We ran DD-RSH-CAM on the manganese interstitial in rhombohedral aluminum fluoride (remark: a lower state may be missing; a further charge may be stable; this method missed its lab check) and found that its lowest charge state that is stable is -3 e. We ran r²SCAN+rVV10 with HSE06 band edges on a hydrogen substitutional on antimony in ordered Ga$_{0.5}$Al$_{0.5}$Sb [P-4m2, tetragonal] (an ordered alloy) and found that its lowest charge state that is stable is -2 e. We ran DFT-HSE06 on an iridium substitutional on tantalum in orthorhombic strontium bismuth tantalate [Cmc2$_{1}$, orthorhombic] (remark: a further charge may be stable) and found that its lowest charge state that is stable is -2 e. When Pd on Ga's site in Ga3AlP4 [P-43m] (an ordered alloy) is calculated with r²SCAN with HSE06 band edges (remark: a charge may not be stable), the lowest charge state that is stable is -3 e.